| crystal | case | theory | Hirshfeld atomic charge of Co [e] | q_Hirshfeld(MeCp) [e] | Hirshfeld charge on the 1,3-cyclohexadiene ligand [e] | Hirshfeld spin density on Co | Hirshfeld spin on the C₅H₄Me ligand | Hirshfeld spin population on the 1,3-cyclohexadiene ligand |
|---|---|---|---|---|---|---|---|---|
| gaseous Co(MeCp)(chd)⁺ | doublet, cation of: (1,3-cyclohexadiene)(methylcyclopentadienyl)cobalt | ωB97X-D3(BJ) | 0.20 | 0.32 | 0.48 | 0.93 | 0.01 | 0.05 |